Simulation summary

Crystal & System & Method & Remark & Result \\
\hline
gaseous ZnH(NHtBu) & name: (tert-butylamido)hydridozinc & G0W0@ωB97X-D3(BJ)//ωB97X-D3(BJ) & not checked against measurements & binding energy of occupied level 14 (counted from the highest, with levels of like energy grouped) 17.3 eV; binding energy of occupied level 15 (counted from the highest, with levels of like energy grouped) 18.3 eV; binding energy of occupied level 16 (counted from the highest, with levels of like energy grouped) 22.3 eV; binding energy of occupied level 17 (counted from the highest, with levels of like energy grouped) 23.7 eV; binding energy of occupied level 18 (counted from the highest, with levels of like energy grouped) 26.9 eV \\
gaseous Se(OH)(OiPr) & name: hydroxo(isopropoxo)selenium & G0W0@ωB97X-D3(BJ)//ωB97X-D3(BJ) & not checked against measurements & binding energy of occupied level 14 (counted from the highest, with levels of like energy grouped) 21.9 eV; binding energy of occupied level 15 (counted from the highest, with levels of like energy grouped) 22.7 eV; binding energy of occupied level 16 (counted from the highest, with levels of like energy grouped) 25.0 eV; binding energy of occupied level 17 (counted from the highest, with levels of like energy grouped) 31.0 eV; binding energy of occupied level 18 (counted from the highest, with levels of like energy grouped) 31.8 eV \\
gaseous Sb(OMe)3 & name: trimethoxoantimony & G0W0@ωB97X-D3(BJ)//ωB97X-D3(BJ) & not checked against measurements & binding energy of occupied level 14 (counted from the highest, with levels of like energy grouped) 18.3 eV; binding energy of occupied level 15 (counted from the highest, with levels of like energy grouped) 22.0 eV; binding energy of occupied level 16 (counted from the highest, with levels of like energy grouped) 22.5 eV; binding energy of occupied level 17 (counted from the highest, with levels of like energy grouped) 30.2 eV; binding energy of occupied level 18 (counted from the highest, with levels of like energy grouped) 30.9 eV \\
gaseous SiCl2(NHMe2) & name: dichloro(dimethylamine)silicon & G0W0@ωB97X-D3(BJ)//ωB97X-D3(BJ) & not checked against measurements & binding energy of occupied level 14 (counted from the highest, with levels of like energy grouped) 22.6 eV; binding energy of occupied level 15 (counted from the highest, with levels of like energy grouped) 24.0 eV; binding energy of occupied level 16 (counted from the highest, with levels of like energy grouped) 24.2 eV; binding energy of occupied level 17 (counted from the highest, with levels of like energy grouped) 24.6 eV; binding energy of occupied level 18 (counted from the highest, with levels of like energy grouped) 30.3 eV \\
gaseous GaMe2(iPr) & name: isopropyldimethylgallium & G0W0@ωB97X-D3(BJ)//ωB97X-D3(BJ) & not checked against measurements & binding energy of occupied level 14 (counted from the highest, with levels of like energy grouped) 25.2 eV; binding energy of occupied level 15 (counted from the highest, with levels of like energy grouped) 25.2 eV \\
gaseous ZnCl(OAc) & name: (acetato)chlorozinc & G0W0@ωB97X-D3(BJ)//ωB97X-D3(BJ) & not checked against measurements & binding energy of occupied level 14 (counted from the highest, with levels of like energy grouped) 19.2 eV; binding energy of occupied level 15 (counted from the highest, with levels of like energy grouped) 24.5 eV; binding energy of occupied level 16 (counted from the highest, with levels of like energy grouped) 24.8 eV; binding energy of occupied level 17 (counted from the highest, with levels of like energy grouped) 30.9 eV; binding energy of occupied level 18 (counted from the highest, with levels of like energy grouped) 33.9 eV \\
gaseous ZnH(OtBu) & name: (tert-butoxo)hydridozinc & G0W0@ωB97X-D3(BJ)//ωB97X-D3(BJ) & not checked against measurements & binding energy of occupied level 14 (counted from the highest, with levels of like energy grouped) 17.5 eV; binding energy of occupied level 15 (counted from the highest, with levels of like energy grouped) 18.6 eV; binding energy of occupied level 16 (counted from the highest, with levels of like energy grouped) 22.4 eV; binding energy of occupied level 17 (counted from the highest, with levels of like energy grouped) 24.6 eV; binding energy of occupied level 18 (counted from the highest, with levels of like energy grouped) 29.6 eV \\
gaseous In(acac)3 & name: tris(acetylacetonato)indium & G0W0@ωB97X-D3(BJ)//ωB97X-D3(BJ) & not checked against measurements & binding energy of occupied level 14 (counted from the highest, with levels of like energy grouped) 14.9 eV; binding energy of occupied level 15 (counted from the highest, with levels of like energy grouped) 15.6 eV; binding energy of occupied level 16 (counted from the highest, with levels of like energy grouped) 15.9 eV; binding energy of occupied level 17 (counted from the highest, with levels of like energy grouped) 16.5 eV; binding energy of occupied level 18 (counted from the highest, with levels of like energy grouped) 17.2 eV; binding energy of occupied level 19 (counted from the highest, with levels of like energy grouped) 18.3 eV \\
gaseous Sn(SMe)4 & name: tetrakis(methanethiolato)tin & G0W0@ωB97X-D3(BJ)//ωB97X-D3(BJ) & not checked against measurements & binding energy of occupied level 14 (counted from the highest, with levels of like energy grouped) 24.4 eV \\
gaseous SiMe3(NHtBu) & name: (tert-butylamino)trimethylsilane & G0W0@ωB97X-D3(BJ)//ωB97X-D3(BJ) & not checked against measurements & binding energy of occupied level 14 (counted from the highest, with levels of like energy grouped) 21.9 eV; binding energy of occupied level 15 (counted from the highest, with levels of like energy grouped) 22.3 eV; binding energy of occupied level 16 (counted from the highest, with levels of like energy grouped) 22.8 eV; binding energy of occupied level 17 (counted from the highest, with levels of like energy grouped) 24.2 eV; binding energy of occupied level 18 (counted from the highest, with levels of like energy grouped) 27.3 eV \\